Calculations on Cu3Co in Pmm2 with vdW-DF yield an average DOS within approximately ±0.2 eV of the Fermi level of 0.806 states/eV per atom, a spin polarization near E_F of -54.83 % and a maximum local spin moment of 1.399 Bohr magnetons.

With vdW-DF-cx, we obtain for LiGaSSe in P3m1 an average DOS within approximately ±0.2 eV of the Fermi level of 0.244 states/eV per atom.

Calculations on WVZrC2 in R3m (+2.4% biaxial strain in the (0001) plane) with DFT (PBE) (remark: doubtful: the k-mesh, or the interpolation on it, may be too coarse) yield an average DOS within approximately ±0.2 eV of the Fermi level of 0.317 states/eV per atom.

With PBE+U, we obtain for a sheet of FeCoO4 (+1% biaxial strain in its plane) an average DOS within approximately ±0.2 eV of the Fermi level of 0.366 states/eV per atom, a spin polarization near E_F of 90.52 % and a maximum local spin moment of 3.703 Bohr magnetons.

With revTPSS, we obtain for NbWO5 in I4mm an average DOS within approximately ±0.2 eV of the Fermi level of 0.268 states/eV per atom.

Calculations on B2 TiRu in Pm-3m (-1.2% uniaxial strain along [110]) with DFT (PBE) yield an average DOS within approximately ±0.2 eV of the Fermi level of 0.257 states/eV per atom, a mean Fermi velocity ⟨v_F⟩ of 7.083 10⁵ m/s, an energy relative to the unstrained structure of 1.810 meV atom⁻¹ and a uniaxial stress σ (positive in tension) of -3.034 GPa.

Calculations on C15 Pt2Sr with DFT-LDA yield an average DOS within approximately ±0.2 eV of the Fermi level of 0.667 states/eV per atom.

Calculations on NbSbBr in P3m1 with WC yield an average DOS within approximately ±0.2 eV of the Fermi level of 0.663 states/eV per atom and a mean Fermi velocity ⟨v_F⟩ of 3.618 10⁵ m/s.

Calculations on TaPb2FeSe6 in Fm-3m with r2SCAN meta-GGA yield an average DOS within approximately ±0.2 eV of the Fermi level of 0.429 states/eV per atom, a spin polarization near E_F of -54.72 % and a maximum local spin moment of 3.565 Bohr magnetons.

Calculations on Bi-I (at 3 GPa) with DFT (PBE) (remark: doubtful) yield an average DOS within approximately ±0.2 eV of the Fermi level of 0.064 states/eV per atom, a ħω_p (directional average) of 2.210 eV, an ab-plane unscreened plasma frequency of 2.412 eV, a Drude plasma energy ħω_p along the c axis of 1.738 eV, a ρ × λ (directional average) of 85.07 10⁻¹⁶ Ω m² and a product of resistivity and electron mean free path in the ab plane of 73.96 10⁻¹⁶ Ω m².

With DFT (PBEsol), we obtain for HfTiCN in P4/mmm (-1.6% biaxial strain in the (100) plane) an average DOS within approximately ±0.2 eV of the Fermi level of 0.292 states/eV per atom, a mean Fermi velocity ⟨v_F⟩ of 6.717 10⁵ m/s, an energy relative to the unstrained structure of 11.07 meV atom⁻¹ and a ⟨σ_∥⟩ (tension positive) of -10.41 GPa.

With DFT (PBEsol), we obtain for Ni4FeNd in P-6m2 an average DOS within approximately ±0.2 eV of the Fermi level of 2.305 states/eV per atom, a spin polarization near E_F of 31.64 % and a maximum local spin moment of 2.824 Bohr magnetons.